Computed values

Calculations on the nearest metal to an H on metal at an O vacancy holding two H (charge +2) in amorphous InGaZnO4 cooled from the melt at 270 K/ps with r2SCAN (remark: such values missed their lab check; a learned potential made the glass; some sites include a lasting rearrangement of the glass) yield a magnitude of the ⁷¹Ga quadrupole coupling constant C_Q, averaged over 5 sites where the metal is Ga of 17.9 MHz, a magnitude of the weakest ⁷¹Ga NMR quadrupolar coupling C_Q among 5 such Ga sites of 9.9 MHz, a magnitude of the strongest ⁷¹Ga NMR quadrupolar coupling C_Q among 5 such Ga sites of 27.9 MHz and a 1σ spread of the ⁷¹Ga NQCC (C_Q, absolute value) across 5 Ga-occupied sites of 6.6 MHz. Calculations on the reaction SiH3CH3(g) + H* → SiH2CH3* + H2(g) (exchange with a surface group; the molecule's Si atom gives one of its own H atoms to the leaving group, and takes the surface's) at a surface Si atom on hydrogen-terminated Si(110) surface (cell area 1.25 nm²) with r2SCAN+rVV10 yield a Si-Si distance at the transition state (a bond that the reaction forms) of 3.76 Å, a TS bond length of the new Si-H bond of 2.68 Å, a H-H distance at the transition state (a bond that the reaction forms) of 1.08 Å, a Si-H distance at the transition state (a bond that the reaction breaks, shortest of 3) of 1.50 Å, a Si-H distance at the transition state (a bond that the reaction breaks, longest of 3) of 1.67 Å and a transition-state ν_imag (lower bound) of 956 cm-1. With r2SCAN+rVV10, we obtain for the reaction N-H* + Si(nPr)(OMe)3 → N-Si(nPr)(OMe)2* + MeOH (Si(nPr)(OMe)3 = trimethoxy(propyl)silane) on a-Si3N4 with 4.3 NH2/nm² and 4.3 NH/nm² (surface cell area 1.16 nm²) (remark: its edge-sharing tetrahedra may be unusually reactive; one patch of a glass that a learned potential made; the slab has a lower form) a newly formed Si-N bond length in the product of 1.70 Å. With DD-r2SCAN, we obtain for Se substituting for Si in zinc blende Si0.5Ge0.5 (alloy with ordered site occupancy, spin-only moment 0 μ_B at charge state +2, 1 μ_B at charge state +1) (remark: such values missed their lab check) an emission FWHM at 0 K for electron capture in charge state +2 of 0.07 eV and a FWHM at 0 K of the luminescence from hole capture by a centre of charge +1 of 0.07 eV. Calculations on a near-interface Al dangling bond back-bonded to three N for Si3N4 on polar Al0.25Ga0.75N faces (0.7 Å into the Al0.25Ga0.75N from interface 1, the metal face, (0001), of Al0.25Ga0.75N against Si3N4, total charge +1, reaction: Al-H + H on an anion → bare Al + H2) with r2SCAN (remark: one path at one site in one model; not checked against measurements) yield a forward reaction barrier of 1.09 eV, a reverse barrier of 0.20 eV and a reaction energy (negative = exothermic) of 0.89 eV. Calculations on the reaction 3 Rh(C2H4)2Cp(g) + 4/3 Si3H8(g) → Rh3Si4(s) + 3 CpH(g) + 6 C2H4(g) + 23/6 H2(g) with ωB97M(2) with measured sublimation enthalpies and rev-vdW-DF2's formation energy of the solid (remark: the same calculation in ωB97M-V missed its lab check) yield a heat of reaction at 298 K (ΔH) of -4.68 eV. With r2SCAN+rVV10, we obtain for the etch step *HfF2 + *O + HF(g) + HF(g) → *HfF2-F + *O-H + HF(g) (HF splitting its H-F bond over HfF2 and O, with a second HF as the proton's relay) on fluorinated monoclinic HfO2(001), with 7.6 bridging F per nm² (1.06 nm² supercell) (remark: the surface is metastable, as it has a lower form) a d(Hf–F) of the new bond in the product of 1.92 Å and a d(O–H) of the new bond in the product of 0.97 Å. Calculations on the intrinsic stacking fault on (111) in GaAs (F-43m) (under 3% tensile strain along the plane's normal, counting the work against that constant stress) with HSE06 on r2SCAN geometries yield an electron potential-energy step across the fault, towards the cation face of 0.004 eV.